crystal & system & method & remark & result \\
\hline
gaseous Ru(Me-amd) & name: (N,N'-dimethylacetamidinato)ruthenium & binary-encounter-Bethe (BEB) theory on Hartree-Fock orbitals with an ωB97M-V threshold & not checked against measurements; its ionization threshold is unsure; Hartree-Fock's electronic state may differ from DFT's; a ground state's spin is unsure & peak value of the total electron ionisation cross-section Q$_{ion}$ 21.8 Å²; electron energy at which the ionization cross section peaks 74 eV \\
gaseous InH3(OMe2) & name: (dimethyl ether)trihydridoindium & binary-encounter-Bethe (BEB) theory on Hartree-Fock orbitals with an ωB97M-V threshold & not checked against measurements & peak value of the total electron ionisation cross-section Q$_{ion}$ 12.4 Å²; electron energy at which the ionization cross section peaks 77 eV \\
gaseous NbFCl & name: chlorofluoroniobium & binary-encounter-Bethe (BEB) theory on Hartree-Fock orbitals with an ωB97M-V threshold & not checked against measurements; Hartree-Fock's electronic state may differ from DFT's & peak value of the total electron ionisation cross-section Q$_{ion}$ 8.59 Å²; electron energy at which the ionization cross section peaks 76 eV \\
gaseous MoOS2 & name: oxodisulfidomolybdenum & binary-encounter-Bethe (BEB) theory on Hartree-Fock orbitals with an ωB97M-V threshold & not checked against measurements; Hartree-Fock's electronic state may differ from DFT's & peak value of the total electron ionisation cross-section Q$_{ion}$ 12.6 Å²; electron energy at which the ionization cross section peaks 68 eV \\
gaseous WCp(CO)2(NO) & name: dicarbonyl(cyclopentadienyl)(nitrosyl)tungsten & binary-encounter-Bethe (BEB) theory on Hartree-Fock orbitals with an ωB97M-V threshold & not checked against measurements; Hartree-Fock's electronic state may differ from DFT's & peak value of the total electron ionisation cross-section Q$_{ion}$ 23.0 Å²; electron energy at which the ionization cross section peaks 82 eV \\
gaseous AlF3(py) & name: trifluoro(pyridine)aluminium & binary-encounter-Bethe (BEB) theory on Hartree-Fock orbitals with an ωB97M-V threshold & not checked against measurements & peak value of the total electron ionisation cross-section Q$_{ion}$ 15.1 Å²; electron energy at which the ionization cross section peaks 94 eV \\
gaseous RhH(CO)4 & name: tetracarbonylhydridorhodium & binary-encounter-Bethe (BEB) theory on Hartree-Fock orbitals with an ωB97M-V threshold & not checked against measurements; Hartree-Fock's electronic state may differ from DFT's & peak value of the total electron ionisation cross-section Q$_{ion}$ 15.4 Å²; electron energy at which the ionization cross section peaks 94 eV \\
gaseous Se(OMe) & name: methoxoselenium & binary-encounter-Bethe (BEB) theory on Hartree-Fock orbitals with an ωB97M-V threshold & not checked against measurements & peak value of the total electron ionisation cross-section Q$_{ion}$ 8.08 Å²; electron energy at which the ionization cross section peaks 73 eV \\
gaseous PbCl4 & name: lead tetrachloride & binary-encounter-Bethe (BEB) theory on Hartree-Fock orbitals with an ωB97M-V threshold & not checked against measurements; too low, as an outer core shell is left out & peak value of the total electron ionisation cross-section Q$_{ion}$ 15.2 Å²; electron energy at which the ionization cross section peaks 69 eV \\
gaseous LuCl3 & name: lutetium trichloride & binary-encounter-Bethe (BEB) theory on Hartree-Fock orbitals with an ωB97M-V threshold & not checked against measurements; Hartree-Fock's electronic state may differ from DFT's & peak value of the total electron ionisation cross-section Q$_{ion}$ 12.7 Å²; electron energy at which the ionization cross section peaks 73 eV \\
gaseous RuF2(CO)4 & name: tetracarbonyldifluororuthenium & binary-encounter-Bethe (BEB) theory on Hartree-Fock orbitals with an ωB97M-V threshold & not checked against measurements; Hartree-Fock's electronic state may differ from DFT's & peak value of the total electron ionisation cross-section Q$_{ion}$ 15.8 Å²; electron energy at which the ionization cross section peaks 106 eV \\
gaseous TiCp(NMe2) & name: (cyclopentadienyl)(dimethylamido)titanium & binary-encounter-Bethe (BEB) theory on Hartree-Fock orbitals with an ωB97M-V threshold & not checked against measurements; Hartree-Fock's electronic state may differ from DFT's & peak value of the total electron ionisation cross-section Q$_{ion}$ 22.8 Å²; electron energy at which the ionization cross section peaks 74 eV \\
gaseous SbH2(NHMe) & name: dihydrido(methylamido)antimony & binary-encounter-Bethe (BEB) theory on Hartree-Fock orbitals with an ωB97M-V threshold & not checked against measurements & peak value of the total electron ionisation cross-section Q$_{ion}$ 10.7 Å²; electron energy at which the ionization cross section peaks 64 eV \\
gaseous Ti(OEt)2 & name: diethoxotitanium & binary-encounter-Bethe (BEB) theory on Hartree-Fock orbitals with an ωB97M-V threshold & not checked against measurements; Hartree-Fock's electronic state may differ from DFT's & peak value of the total electron ionisation cross-section Q$_{ion}$ 17.5 Å²; electron energy at which the ionization cross section peaks 81 eV \\
gaseous Co(NMe2) & name: (dimethylamido)cobalt & binary-encounter-Bethe (BEB) theory on Hartree-Fock orbitals with an ωB97M-V threshold & not checked against measurements; its ionization threshold is unsure; Hartree-Fock's electronic state may differ from DFT's; a ground state's spin is unsure; spin-contaminated & peak value of the total electron ionisation cross-section Q$_{ion}$ 11.4 Å²; electron energy at which the ionization cross section peaks 74 eV \\
gaseous CCl & name: chloromethylidyne radical & binary-encounter-Bethe (BEB) theory on Hartree-Fock orbitals with an ωB97M-V threshold & - & peak value of the total electron ionisation cross-section Q$_{ion}$ 4.89 Å² \\